Computed values

G0W0@r2SCAN+U gives Li2FeVO4 (I-4m2) (start: r²SCAN+U) a G0W0(r2SCAN+U) quasiparticle gap of 1.55 eV, a G0W0/r2SCAN+U lowest spin-allowed direct bandgap of 1.62 eV, a splitting between majority- and minority-spin CBMs (r²SCAN+U+G0W0) of 0.00 eV and an energy separation between the spin-up and spin-down VBMs in one-shot GW starting from r2SCAN+U of 0.00 eV.